Calculated properties

formula & symmetry & system & functional & remark & ionization potential [eV] \\
\hline
monoclinic ordered InTe₀.₅Se₀.₂₅S₀.₂₅ & Cm & two-dimensional crystal, 1 layer & r²SCAN+D3(BJ) & doubtful & 5.43 \\